DFT results

GGA-PBEsol gives a (001)-oriented Ba4Sr2Ca3 surface (C2/m, No. 12) (film thickness 9.9 Å) a calculated VBM–CBM gap of 0.0 eV. HSE predicts that a (010)-oriented K2PbSSe surface (P21/m, No. 11) (film thickness 10.8 Å) has a calculated VBM–CBM gap of 2.1 eV. HSE gives a (100)-oriented CdSn4Se5 surface (I4/m, No. 87) (film thickness 4.7 Å) a calculated VBM–CBM gap of 0.0 eV. r²SCAN predicts that a (010)-oriented Ag2AuGaF6 surface (C2/m, No. 12) (film thickness 17.1 Å) has a calculated VBM–CBM gap of 1.7 eV.